{"formula": "Zr5NO2", "case": "(110) film, about 10 Å thick (on the ordered crystal's own axes)", "xc": "HSE06", "calculated VBM–CBM gap [eV]": 0.0}
{"formula": "TaNi5", "sg": "Cmmm", "xc": "LDA", "calculated VBM–CBM gap [eV]": 0.0}
{"formula": "Au2Ag7Ga2", "sg": "C2/m", "case": "(110) surface, 9.3 Å film", "xc": "HSE06", "calculated VBM–CBM gap [eV]": 0.0}
{"formula": "Cd2HgTe3", "case": "(100)-cut slab, approximately 14 Å in thickness, {11-20}-oriented with respect to the parent hexagonal axes", "xc": "HSE06", "calculated VBM–CBM gap [eV]": 1.8}